First-principles data

N12 gives Rb2AuBr3Cl [Amm2] a cell volume per atom of 38 Å3/atom.

DFT (r2SCAN) predicts that cubic Au4CdSc [F-43m] has a minimum optical phonon frequency ω_min at the Γ point (imaginary modes negative) of -46.04 cm⁻¹.